r²SCAN predicts that GaEr (001) [Cmcm, orthorhombic] (outermost layer GaEr, subsurface GaEr) has a surface energy of 1.4 J/m².
r2SCAN with HSE06 band edges gives Al vacancy in Ca3Al2N4 [C2/c] an emission width at 300 K (electron capture at charge -2) of 0.53 eV.
r²SCAN predicts that the (11-1) surface of monoclinic ScOF [P21/c] (ending in F over O) has a surface energy of 0.9 J/m².
r²SCAN predicts that a dilute Zr solute in HfCrP [Pnma] (remark: it replaces Hf; with a chemical potential of -1.66 eV for the replaced atom) has a heat of solution from its element of -1.85 eV.
r2SCAN with HSE06 band edges gives O vacancy in beta-Ga2O3 [C2/m] (site 4i at 0.16 0 0.61) (remark: further charges may be stable) a transition level above valence band (+2/0) of 2.79 eV and a transition level below conduction band (+2/0) of 1.39 eV.
r2SCAN+rVV10 gives GdTe2 (100) [P4/nmm, tetragonal] (outermost layer half a layer of GdTe2, subsurface GdTe2) a work function of 4.3 eV.
r²SCAN predicts that RhCeAs (101) [Pnma, orthorhombic] (outermost layer As, subsurface Rh) has a surface energy of 1.0 J/m².
r²SCAN gives CoU (110) [I2_13, cubic] (outermost layer U, subsurface CoU) a tensile surface stress averaged over directions of 2.9 N/m.
r²SCAN predicts that Bi2FeO6 [P42/mnm] has a net magnetic moment of 0.0 μB per atom.
r2SCAN with HSE06 band edges predicts that C on Al's site in Al4CO4 [Cmc21] (site 8b at 0.23 0.34 0.79, in the growth that favours it most) has a formation energy with Fermi level at valence band top (charge +1) of 4.54 eV, a formation energy with Fermi level at valence band top (charge 0) of 7.33 eV, a formation energy with Fermi level at valence band top (charge -1) of 10.42 eV and a formation energy with Fermi level at valence band top (charge -2) of 15.28 eV.
HSE gives ZnB3O7H3 (100) [P2_1/c, monoclinic] (outermost layer O, subsurface BH, from the bulk band edges) an ionization potential of 8.9 eV.
r²SCAN predicts that Fe3N (001) [C222_1, orthorhombic] (outermost layer half a layer of N, subsurface 3 Fe) has a work function of 5.1 eV.
HSE predicts that Si incorporated on the Ga sublattice in Al2GaAs3 [Cc, monoclinic] has a transition level above valence band (+1/0) of 2.04 eV, a transition level below conduction band (+1/0) of 0.04 eV, a transition level above valence band (0/-1) of 2.05 eV and a transition level below conduction band (0/-1) of 0.03 eV.
r2SCAN with HSE06 band edges gives a S-on-Te antisite in ZnCu2SiTeS3 [Cm, monoclinic] (at the allowed chemical potentials that minimize its formation energy) (remark: Its formation energy is below zero at every Fermi level, so either the crystal takes up this defect in bulk, or a competing phase that would limit it isn't listed) a formation energy with Fermi level in mid gap of -0.14 eV.
HSE predicts that an O interstitial in Au2Sr4BaO8 [I4/mmm, tetragonal] (remark: further charges may be stable) has a transition level above valence band (0/-1) of 0.73 eV, a transition level below conduction band (0/-1) of 2.29 eV, a transition level above valence band (-1/-2) of 1.72 eV and a transition level below conduction band (-1/-2) of 1.30 eV.
r²SCAN predicts that SnPdPt2 (100) [P4/mmm, tetragonal] (outermost layer half a layer of PtPd, subsurface PtSn) has a tensile surface stress averaged over directions of 1.0 N/m.
HSE predicts that F incorporated on the S sublattice in Ca2Sb2S5 [P2_1/c, monoclinic] (Wyckoff 4e, x = 0.5, y = 0.01, z = 0.65) has a transition level above valence band (+1/-1) of 1.22 eV and a transition level below conduction band (+1/-1) of 0.92 eV.
r²SCAN gives ZnRh5Sc2B2 (110) [P4/mbm, tetragonal] (outermost layer 2 Zn, subsurface ScRh2 and, on the other side, outermost layer ScRh2, subsurface B) a mean surface energy of 2.14 J/m² and a mean tensile surface stress averaged over directions of 1.9 N/m.
r²SCAN predicts that AgMg11Sr (001) [C2/m, monoclinic] (outermost layer half a layer of SrMg2, subsurface 2 Mg) has a surface energy of 0.8 J/m².
r2SCAN+rVV10 gives PuLaO2Br2 [P4mm, tetragonal] a sizes of spin moments (with spin-orbit coupling, Pu) of 4.21 μB and a net spin moment (with spin-orbit coupling) of 4.84 μB per formula unit.
r2SCAN on a learned potential's paths predicts that V_Al migration in Al8ZrC7 [R-3m, rhombohedral] (path: the easiest) has a migration barrier of 1.32 eV.
r2SCAN+rVV10 with HSE06 band edges predicts that Se vacancy in YSbSe3 [P21/m] (site 2e at 0.42 0.25 0.34) (remark: further charges may be stable) has a transition level above valence band (+2/+1) of 0.53 eV, a transition level below conduction band (+2/+1) of 0.81 eV, a transition level above valence band (+1/0) of 0.53 eV, a transition level below conduction band (+1/0) of 0.80 eV, a transition level above valence band (0/-1) of 1.03 eV and a transition level below conduction band (0/-1) of 0.30 eV.
r2SCAN with HSE06 band edges predicts that a missing Sr atom in CaFe2O4-type In2SrO4 (at the allowed chemical potentials that minimize its formation energy) (remark: further charges may be stable) has a formation energy with Fermi level in mid gap of 1.97 eV.
HSE predicts that Si migration by the interstitial mechanism in WSe2 (bulk 2H, charge 0) (remark: this method missed its lab check) has a migration barrier (within the (0 0 1) plane) of 1.68 eV.